Computed values

PBE+D3(BJ) predicts that Fe1 S4 Sb1 (space group Cm) ([010]–[001] shear strain: +6.75%) has an average distance from each atom to its closest neighbor of 2.447 Å, a shortest Fe–neighbor distance in the first coordination shell of 2.303 Å and a maximum distance from Fe to its first-shell neighbors of 2.328 Å.
DFT-PBEsol predicts that O2 V1 (space group P42/mnm) (with the lattice vectors of TaO2) has an average distance from each atom to its closest neighbor of 1.922 Å and a mean distance d_avg of the 6 nearest atoms from the V site of 2.020 Å.
DFT-PBEsol predicts that Al1 Co1 Na2 O4 (space group C2/m) (under uniaxial strain of -2.4% in the [001] direction, other dimensions fixed) has an average distance from each atom to its closest neighbor of 2.000 Å, a shortest Co–neighbor distance in the first coordination shell of 1.925 Å and a maximum distance from Co to its first-shell neighbors of 1.931 Å.
DFT-PBEsol predicts that Ni1 Pd1 (space group R-3m) (with the lattice vectors of NiCu) has an average distance from each atom to its closest neighbor of 2.473 Å and a mean distance d_avg of the 12 nearest atoms from the Pd site of 2.479 Å.